titanium tin oxide (TiSn2O6) (P4_2/mnm) | DFT-r2SCAN | O 2p electron count per atom (filled states) 5.0 | occupied O 2p band center relative to the valence band maximum -2.59 eV
La3Y2Sn3 (P63/mcm) | DFT-r2SCAN | calculated band-gap energy 0.00 eV